As2CsInRb2 [Ibam] by r2SCAN+rVV10 => electric field gradient Vzz at Cs -16.3 ×10²¹ V/m², quadrupole asymmetry parameter for cesium 0.22, magnitude of the Cs quadrupole coupling constant 1.36 MHz, highest-frequency Cs NQR line 0.289 MHz, electric field gradient Vzz at Rb -6.78 ×10²¹ V/m², quadrupole asymmetry parameter for rubidium 0.57
lithium zirconium chloride [P-31c] by r2SCAN+rVV10 => electric field gradient Vzz at Zr 1.34 ×10²¹ V/m², quadrupole asymmetry parameter for zirconium 0.00, magnitude of the Zr quadrupole coupling constant 5.69 MHz, highest-frequency Zr NQR line 1.71 MHz, electric field gradient Vzz at Cl 4.13 ×10²¹ V/m², quadrupole asymmetry parameter for chlorine 0.12
B4Mn3O12Sr [C2] by r2SCAN+U => electric field gradient Vzz at Sr -4.34 ×10²¹ V/m², quadrupole asymmetry parameter for strontium 0.25, magnitude of the Sr quadrupole coupling constant 32.0 MHz, highest-frequency Sr NQR line 5.31 MHz
Co5Ni2Rh [Pmmn] by r2SCAN meta-GGA => electric field gradient Vzz at Ni 0.58 ×10²¹ V/m², quadrupole asymmetry parameter for nickel 0.30, magnitude of the Ni quadrupole coupling constant 2.25 MHz, highest-frequency Ni NQR line 1.14 MHz, electric field gradient Vzz at Rh 0.91 ×10²¹ V/m², quadrupole asymmetry parameter for rhodium 0.93
barium tetrafluorostannate [R-3m] by r2SCAN meta-GGA => electric field gradient Vzz at Ba -1.82 ×10²¹ V/m², quadrupole asymmetry parameter for barium 0.00, magnitude of the Ba quadrupole coupling constant 10.4 MHz, highest-frequency Ba NQR line 5.20 MHz, electric field gradient Vzz at Sn -0.56 ×10²¹ V/m², quadrupole asymmetry parameter for tin 0.00
NaLaIn2Cl6 [R3] by r2SCAN+rVV10 => electric field gradient Vzz at Na 0.31 ×10²¹ V/m², quadrupole asymmetry parameter for sodium 0.00, magnitude of the Na quadrupole coupling constant 0.784 MHz, highest-frequency Na NQR line 0.392 MHz, electric field gradient Vzz at La 4.56 ×10²¹ V/m², quadrupole asymmetry parameter for lanthanum 0.00
Zr4SiTe2 [I4/mcm] by r2SCAN meta-GGA => electric field gradient Vzz at Zr 4.60 ×10²¹ V/m², quadrupole asymmetry parameter for zirconium 0.68, magnitude of the Zr quadrupole coupling constant 19.6 MHz, highest-frequency Zr NQR line 5.46 MHz, electric field gradient Vzz at Si 4.13 ×10²¹ V/m², quadrupole asymmetry parameter for silicon 0.00
BiMg14Zn [P-6m2] by r2SCAN meta-GGA => electric field gradient Vzz at Zn -0.40 ×10²¹ V/m², quadrupole asymmetry parameter for zinc 0.00, magnitude of the Zn quadrupole coupling constant 1.18 MHz, highest-frequency Zn NQR line 0.354 MHz, electric field gradient Vzz at Bi 18.7 ×10²¹ V/m², quadrupole asymmetry parameter for bismuth 0.00